First-principles data

We ran LAK on r2SCAN geometries on a Ga atom (bonded to 4 O; 3.38 Å from the defect) at an O vacancy holding one H (charge -1; as H on metal; the missing O was bonded to 1 In and 2 Ga; nearest metals Ga at 1.4 Å, Ga at 1.6 Å, In at 2.4 Å, Ga at 2.9 Å and Ga at 3.4 Å) in amorphous InGaO_x (In/Ga = 1/5) (remark: such values missed their lab check; a learned potential made the glass; metals trap two of the electrons, and in HSE06 such forms are almost never as stable as charge +1) and found that its quadrupole coupling C_Q of ⁷¹Ga is 11.6 MHz. When a Ga atom (bonded to 4 O; 3.44 Å from the defect) at interstitial H (charge -1; as H on metal; nearest metals Zn at 1.6 Å, Zn at 1.8 Å, Ga at 2.5 Å, Zn at 3.1 Å and Zn at 3.3 Å) in amorphous mixed oxide of indium, gallium and zinc in the atomic proportions 1:3:6 is calculated with DFT-r2SCAN (remark: such values missed their lab check; a learned potential made the glass; usually not the lowest form at this charge), the quadrupole coupling C_Q of ⁷¹Ga is 15.7 MHz and the field-gradient asymmetry η is 0.30. We ran r2SCAN with semicore states on a Ga atom (bonded to 5 O at 1.85 to 2.16 Å) in amorphous In-Ga-Zn oxide (In:Ga:Zn = 1:4:1) (defect-free, quenched sample 3) (remark: such values missed their lab check; a learned potential made the glass) and found that its quadrupole coupling C_Q of ⁷¹Ga is -14.8 MHz. We ran DFT-r2SCAN on a Ga atom (bonded to 4 O; 2.34 Å from the defect) at two interstitial H from a split H2 (charge 0; as one H on metal and a hydroxyl; the metals nearest to either H are In at 1.8 Å, Ga at 2.3 Å, In at 2.7 Å, In at 2.7 Å and In at 2.8 Å) in amorphous In-Ga oxide (In:Ga = 1:1) (remark: such values missed their lab check; a learned potential made the glass) and found that its quadrupole coupling C_Q of ⁷¹Ga is 21.0 MHz and its field-gradient asymmetry η is 0.83. When a Ga atom (bonded to 4 O and 1 H; to 5 O without the defect; 1.74 Å from the defect) at an O vacancy holding two H (charge 0; as two H on metals; the missing O was bonded to 3 Ga; nearest metals Ga at 1.6 Å, Ga at 2.0 Å, Ga at 2.1 Å, Ga at 3.0 Å and Ga at 3.6 Å) in a-Ga2O3 is calculated with DFT-r2SCAN (remark: such values missed their lab check; a learned potential made the glass), the quadrupole coupling C_Q of ⁷¹Ga is -8.4 MHz and the field-gradient asymmetry η is 0.68. When a Ga atom (bonded to 5 O at 1.88 to 2.07 Å) in amorphous GaZnO_x (Ga/Zn = 5/1) (melt-quench model no. 5, without defects) is calculated with LAK on r2SCAN geometries (remark: such values missed their lab check; a learned potential made the glass), the quadrupole coupling C_Q of ⁷¹Ga is 9.2 MHz. When a Ga atom (with a share of the trapped electrons; neighbours O at 1.87, 1.89 and 1.97 Å; nearest metal Ga at 2.43 Å; 3.09 Å from the defect) at interstitial H (charge -1; as a hydroxyl; nearest metals Ga at 2.5 Å, Ga at 2.5 Å, Ga at 2.6 Å, Ga at 3.0 Å and Ga at 3.1 Å) in amorphous GaZnO_x (Ga/Zn = 2/1) is calculated with DFT-r2SCAN (remark: such values missed their lab check; a learned potential made the glass; metals trap two of the electrons; includes a lasting rearrangement of the glass; the sign means little, as η is near 1), the quadrupole coupling C_Q of ⁷¹Ga is 23.2 MHz and the field-gradient asymmetry η is 0.85. We ran LAK on r2SCAN geometries on a Ga atom (bonded to 4 O; 3.32 Å from the defect) at an O vacancy (charge +2; the missing O was bonded to 1 In, 2 Ga and 1 Zn; nearest metals Zn at 2.2 Å, Ga at 2.3 Å, Ga at 2.3 Å, In at 2.5 Å and Ga at 3.3 Å) in amorphous mixed oxide of indium, gallium and zinc in the atomic proportions 2:3:1 (remark: such values missed their lab check; a learned potential made the glass; includes a lasting rearrangement of the glass; the sign means little, as η is near 1) and found that its quadrupole coupling C_Q of ⁷¹Ga is -15.4 MHz. When a Ga atom (bonded to 4 O at 1.83 to 1.86 Å) (the 2nd highest in coupling of 3 such) in amorphous GaZnO_x (Ga/Zn = 1/2) (melt-quench model no. 4, without defects) is calculated with r2SCAN with semicore states (remark: such values missed their lab check; a learned potential made the glass), the quadrupole coupling C_Q of ⁷¹Ga is 18.1 MHz. When a Ga atom (bonded to 5 O; 3.45 Å from the defect) at an O vacancy holding two H (charge +2; as one H on metal and a hydroxyl; the missing O was bonded to 3 In and 1 Ga; nearest metals In at 2.1 Å, In at 2.2 Å, Ga at 2.4 Å, In at 2.4 Å and Ga at 3.7 Å) in amorphous In-Ga-Zn oxide (In:Ga:Zn = 3:2:1) is calculated with LAK on r2SCAN geometries (remark: such values missed their lab check; a learned potential made the glass), the quadrupole coupling C_Q of ⁷¹Ga is -30.1 MHz. We ran DFT-r2SCAN on a Ga atom (bonded to 5 O; to 4 O without the defect; 3.58 Å from the defect) at an O vacancy (charge 0; the missing O was bonded to 3 Ga; nearest metals Ga at 1.6 Å, Ga at 2.0 Å, Ga at 2.1 Å, In at 3.3 Å and Ga at 3.4 Å) in amorphous InGaO_x (In/Ga = 1/2) (remark: such values missed their lab check; a learned potential made the glass; includes a lasting rearrangement of the glass) and found that its quadrupole coupling C_Q of ⁷¹Ga is -15.4 MHz and its field-gradient asymmetry η is 0.78. When a Ga atom (bonded to 4 O at 1.81 to 1.87 Å) in amorphous mixed oxide of indium, gallium and zinc in the atomic proportions 10:1:1 (melt-quench model no. 5, without defects) is calculated with r2SCAN with semicore states (remark: such values missed their lab check; a learned potential made the glass), the quadrupole coupling C_Q of ⁷¹Ga is -9.2 MHz.